| Compound | Symmetry | Theory | Mean Ag–neighbor distance (8 nearest neighbors) [angstrom] |
|---|---|---|---|
| Ca3MgAg2Tl6Al3 | F222 | DFT-r2SCAN | 2.971 |